DFT results

crystal	space group	functional	remark	magnetic moment per atom [μB per atom]
CeIrSi	P2_13, no. 198	r2SCAN meta-GGA	the magnetic order is undecided	0.00
LaCuOSe	P4/nmm, no. 129	r2SCAN+rVV10	-	0.00
BaAl3Ge3	Pm-3n, no. 223	r2SCAN meta-GGA	-	0.00
Mg4ZnSnSb2	R3m, no. 160	vdW-DF-cx	-	0.00
GdGaAl	P6_3/mmc, no. 194	DFT (PBE)	-	0.00
Cu2O2Cl	P2_1/m, no. 11	r2SCAN meta-GGA	-	0.00
Ca5As3H	P6_3/mcm, no. 193	r2SCAN+rVV10	-	0.00
CsLaTe2	P6_3/mmc, no. 194	DFT (PBE)	-	0.00
KB2AsO6	Cc, no. 9	r2SCAN meta-GGA	-	0.00
TcAl4	Cm, no. 8	r2SCAN meta-GGA	-	0.00
HgHCl	P4/nmm, no. 129	rev-vdW-DF2	-	0.00
NiNb2O6	P42/mnm	r2SCAN+U	the magnetic order is undecided	0.22
NiMnFe2O6	R3, no. 146	DFT (PBE)	-	0.50
YBi2O4Br	P4/mmm, no. 123	r2SCAN meta-GGA	-	0.00
Cs2ReBr6	Fm-3m, no. 225	r2SCAN meta-GGA	-	0.00
CaSnO3	Cmcm	r2SCAN meta-GGA	-	0.00
NiSiN2	I2_12_12_1, no. 24	r2SCAN meta-GGA	-	0.00
BaPd4Sn2	I4/mcm, no. 140	DFT (PBE)	-	0.00
Y2NiFeO6	P2_1/c, no. 14	r2SCAN+U	the magnetic order is undecided	0.00
Rb2PtAu2	Cmcm, no. 63	r2SCAN meta-GGA	-	0.00
ScFe6Sn6	P6/mmm	r2SCAN meta-GGA	-	0.00
LiNi3Fe2O8	Cm	r2SCAN meta-GGA	-	0.00
KCu2Au3	P6/mmm	r2SCAN meta-GGA	-	0.00
Li2MgCl4	I-4, no. 82	DFT (PBE)	-	0.00
BaBeSi2Te6	I4/mcm	r2SCAN+rVV10	-	0.00
Ta5ZnB2	I4/mcm, no. 140	DFT (PBE)	-	0.00
NaCe(CO3)2	Pmc2_1, no. 26	r2SCAN meta-GGA	the magnetic order is undecided	0.10
RbBaGdH6	P-3, no. 147	r2SCAN meta-GGA	the magnetic order is undecided	0.78
BaFeON	P3_1, no. 144	r2SCAN+rVV10	-	0.00
Cs2Pt	P6_3/mmc, no. 194	HSEsol	-	0.00
Co9Ni7H4	Cmmm, no. 65	r2SCAN meta-GGA	the magnetic order is undecided	0.97
SrPa2O6	P3_112, no. 151	r2SCAN meta-GGA	-	0.00